amorphous InGaZnO_x (In/Ga/Zn molar ratio 3/1/1), In atom (bonded to 6 O; 2.31 Å from the defect) at an O vacancy holding one H (charge -1; as H on metal; the missing O was bonded to 2 In and 1 Ga; nearest metals In at 2.0 Å, Ga at 2.2 Å, In at 2.3 Å, In at 3.4 Å and Ga at 3.6 Å) by LAK on r2SCAN geometries (remark: such values missed their lab check, which had only other elements; a learned potential made the glass; metals trap two of the electrons, and in HSE06 such forms are almost never as stable as charge +1; the sign means little, as η is near 1) => nuclear quadrupole interaction constant C_Q(¹¹⁵In) -235 MHz
amorphous InGaZnO_x (In/Ga/Zn molar ratio 1/4/1), In atom (bonded to 6 O at 2.08 to 2.44 Å), defect-free, melt-quenched sample 7 by LAK on r2SCAN geometries (remark: such values missed their lab check, which had only other elements; a learned potential made the glass; the sign means little, as η is near 1) => nuclear quadrupole interaction constant C_Q(¹¹⁵In) -268 MHz